First-principles data

AgCu2PdF8 (C2/m); r2SCAN+U; mean Bader basin volume (Ag): 15.5 Å³; mean Bader basin volume (Cu): 9.7 Å³; mean Bader basin volume (Pd): 14.1 Å³; mean Bader basin volume (F): 13.2 Å³
C30H28F4N12O6 (P-1); r2SCAN+rVV10; mean Bader basin volume (C): 8.8 Å³; mean Bader basin volume (H): 5.4 Å³; mean Bader basin volume (O): 17.3 Å³; mean Bader basin volume (N): 13.2 Å³; mean Bader basin volume (F): 15.6 Å³